Y3WO6(BO3) (P63, no. 173), at 600 K
functional: r2SCAN
frequency below which heat is carried (50%): 55 cm-1
frequency below which heat is carried (90%): 298 cm-1

Sr4ZrN4 (P-1, no. 2), CB electrons
functional: r²SCAN+SOC
Seebeck coefficient at 900 K (doping 1e+18 per cm³): -524 μV/K
Seebeck coefficient at 900 K (doping 1e+19 per cm³): -329 μV/K
Seebeck coefficient at 900 K (doping 1e+20 per cm³): -150 μV/K